Task: estimate the r2SCAN result for the Si impurity at a coherent Ir(111)–Ru(0001) interface (minimum-energy site, one solute / 0.77 nm², 1:1 surface supercell match, θ = 0°, Ru strains 0.5% and 0.5%) (remark: an idealized interface, with no sites tried inside the Ru).
Answer: minimum Si-Ir distance from the solute 2.69 Å, q_Bader of the Si solute 0.96 e and V_Voronoi of the Si solute 14.0 Å3